DFT results

At the r2SCAN+rVV10 level, initially bare GaAs(110), after adsorbing 26.6 O per nm² (1.35 nm² cell) (remark: a rebuilt layer, which a real surface needn't reach; from a provisional projection) shows a mean O-As ICOHP (added O bonded to 1 As and 1 Ga, with at least one of those over 0.6 Å above it) of -7.48 eV, a mean O-As bond order ICOBI (added O bonded to 1 As and 1 Ga, with at least one of those over 0.6 Å above it) of 0.87, a mean O-Ga ICOHP (added O bonded to 1 As and 1 Ga, with at least one of those over 0.6 Å above it) of -6.61 eV and a mean O-Ga bond order ICOBI (added O bonded to 1 As and 1 Ga, with at least one of those over 0.6 Å above it) of 0.69.